Simulation summary

We ran DFT-PBE on a neutral Pd-on-Co antisite (Pd_Co) in Co1 Pd1 in R-3m (32-atom supercell) and found that its near-Fermi-level density of states (DOS, window half-width ≈ 0.4 eV) is 1.236 states/eV per atom, its electron spin polarization in an energy window around EF is -70.91 %, its net spin magnetisation per cell is 32.65 μ_B and its largest atomic spin magnetic moment is 1.930 μ_B.
When a substitutional Nb impurity at the Hf site (Nb_Hf) in ordered Hf0.5Ti0.5Te2 in P-3m1 (1 of 4 replaced) is calculated with PBE+D3(BJ), the near-Fermi-level density of states (DOS, window half-width ≈ 0.4 eV) is 0.441 states/eV per atom.
When a neutral Ru-on-Cu antisite (Ru_Cu) in Al4 Cu1 Ru1 in P4/mmm (24-atom supercell) is calculated with DFT-PBE, the near-Fermi-level density of states (DOS, window half-width ≈ 0.4 eV) is 0.350 states/eV per atom.
When Li2 Si1 in R-3m is calculated with DFT-r2SCAN, the near-Fermi-level density of states (DOS, window half-width ≈ 0.4 eV) is 0.182 states/eV per atom.
We ran WC on a substitutional As impurity at the Si site (As_Si) in Be4 Ni1 Si1 in F-43m (1 of 8 replaced) (remark: doubtful) and found that its near-Fermi-level density of states (DOS, window half-width ≈ 0.4 eV) is 0.237 states/eV per atom.
When Fe substituting for Co (next to 9 Co and 3 Ni) in Co3Ni2Cu in P-3m1 (16.7% Fe) is calculated with DFT-PBE, the near-Fermi-level density of states (DOS, window half-width ≈ 0.4 eV) is 1.035 states/eV per atom, the electron spin polarization in an energy window around EF is -63.01 %, the net spin magnetisation per cell is 13.25 μ_B and the largest atomic spin magnetic moment is 2.590 μ_B.
We ran DFT-PBE on C2 N1 Nb2 Ta4 in P1 and found that its near-Fermi-level density of states (DOS, window half-width ≈ 0.4 eV) is 0.349 states/eV per atom.
When Hf4 Lu1 Y1 Zr2 in Pmm2 is calculated with DFT-PBE, the near-Fermi-level density of states (DOS, window half-width ≈ 0.4 eV) is 0.945 states/eV per atom.
We ran DFT (LDA) on CoAl6 in I4/mmm and found that its near-Fermi-level density of states (DOS, window half-width ≈ 0.4 eV) is 0.439 states/eV per atom.
When W substituting for Nb in TaNbCN in R3m (1 in 7) is calculated with DFT-r2SCAN, the near-Fermi-level density of states (DOS, window half-width ≈ 0.4 eV) is 0.270 states/eV per atom.
When B6N3Sb2P in P31m is calculated with r²SCAN+SOC, the near-Fermi-level density of states (DOS, window half-width ≈ 0.4 eV) is 0.117 states/eV per atom.
When Se4 Sn1 Ti1 in P-3m1 is calculated with rSCAN, the near-Fermi-level density of states (DOS, window half-width ≈ 0.4 eV) is 0.203 states/eV per atom.
We ran DFT-PBE on Ag1 Pt1 in P-6m2 and found that its near-Fermi-level density of states (DOS, window half-width ≈ 0.4 eV) is 0.459 states/eV per atom.
We ran DFT (LDA) on Co1 Fe4 Ni3 in Cmmm and found that its near-Fermi-level density of states (DOS, window half-width ≈ 0.4 eV) is 1.298 states/eV per atom, its electron spin polarization in an energy window around EF is 5.09 % and its largest atomic spin magnetic moment is 2.300 μ_B.
We ran DFT-PBEsol on ordered Nb0.75Ta0.25Al2 in Cm and found that its near-Fermi-level density of states (DOS, window half-width ≈ 0.4 eV) is 0.428 states/eV per atom.
When GaAlCO in P3m1 is calculated with DFT-PBEsol, the near-Fermi-level density of states (DOS, window half-width ≈ 0.4 eV) is 0.069 states/eV per atom.
We ran DFT-PBEsol on a substitutional Nb impurity at the Cr site (Nb_Cr) in A15 Cr3Si (with 4.17% niobium) and found that its near-Fermi-level density of states (DOS, window half-width ≈ 0.4 eV) is 0.668 states/eV per atom.
We ran DFT-PBE on a substitutional Hg impurity at the In site (Hg_In) in F1 H2 In1 in P4/mmm (1 of 8 replaced) and found that its near-Fermi-level density of states (DOS, window half-width ≈ 0.4 eV) is 0.062 states/eV per atom.
When Se2 Ta1 in P63/mmc is calculated with DFT (LDA) (remark: doubtful), the near-Fermi-level density of states (DOS, window half-width ≈ 0.4 eV) is 0.664 states/eV per atom.
When MgY2Ge2 in P4/mbm is calculated with DFT-PBE, the near-Fermi-level density of states (DOS, window half-width ≈ 0.4 eV) is 0.320 states/eV per atom.
We ran DFT (LDA) on Cu1 O4 Sn3 in P4mm (remark: doubtful) and found that its near-Fermi-level density of states (DOS, window half-width ≈ 0.4 eV) is 0.199 states/eV per atom.
We ran DFT-PBEsol on Nb substituting for Zr (15-fold site) in Zr2TiPtSi4 in Pm (12.5% Nb) and found that its near-Fermi-level density of states (DOS, window half-width ≈ 0.4 eV) is 0.530 states/eV per atom.
When ordered Hf0.5Ti0.5C in R-3m is calculated with DFT-PBEsol, the near-Fermi-level density of states (DOS, window half-width ≈ 0.4 eV) is 0.162 states/eV per atom.
We ran GFN1-xTB (tight binding) on a substitutional Co impurity at the Si site (Co_Si) (site 6 of 9) in C1 Ge1 Si9 Sn1 in Cm (with 5.56% cobalt) and found that its near-Fermi-level density of states (DOS, window half-width ≈ 0.4 eV) is 0.436 states/eV per atom.
When Hf1 Ta1 Te4 in P-3m1 is calculated with r²SCAN+D3(BJ), the near-Fermi-level density of states (DOS, window half-width ≈ 0.4 eV) is 0.410 states/eV per atom.
When Ga1 Hf2 Sb3 in P-4m2 is calculated with SCAN, the near-Fermi-level density of states (DOS, window half-width ≈ 0.4 eV) is 0.368 states/eV per atom.
We ran PW91 on Fe2 Ni9 Pt1 in P-3m1 and found that its near-Fermi-level density of states (DOS, window half-width ≈ 0.4 eV) is 1.074 states/eV per atom, its electron spin polarization in an energy window around EF is -56.03 % and its largest atomic spin magnetic moment is 2.945 μ_B.
We ran DFT-PBEsol on a neutral As-on-In antisite (As_In) (next to 6 Sb) in As1 In3 Sb2 in P-3m1 (24-atom supercell) and found that its near-Fermi-level density of states (DOS, window half-width ≈ 0.4 eV) is 0.483 states/eV per atom.
When a 2D sheet of Pt1 S8 Ta3 is calculated with DFT-PBEsol, the near-Fermi-level density of states (DOS, window half-width ≈ 0.4 eV) is 0.528 states/eV per atom.
We ran PBE+D3(BJ) on a substitutional Bi impurity at the Se site (Bi_Se) (next to 3 Mo) in Mo1 Nb1 Se4 in P-6m2 (with 25% bismuth) and found that its near-Fermi-level density of states (DOS, window half-width ≈ 0.4 eV) is 0.659 states/eV per atom.
When Co7 Ge6 Ti4 in Im-3m is calculated with DFT-PBE (remark: doubtful), the near-Fermi-level density of states (DOS, window half-width ≈ 0.4 eV) is 0.625 states/eV per atom.
We ran SCAN on Al1 Nb1 in Cmmm and found that its near-Fermi-level density of states (DOS, window half-width ≈ 0.4 eV) is 0.483 states/eV per atom.